Computed values

* ZrRh₃B (No. 221): RPA@r2SCAN energy of formation -0.74 eV/atom
* In₂GaAl₃As₆ (No. 115): DFT-r2SCAN density 4.670 g/cm³, mean distance to the nearest neighbour 2.494 Å, lattice constant a 4.109 Å, lattice constant c 17.48 Å, mean distance from the As site to its 4 nearest neighbours 2.520 Å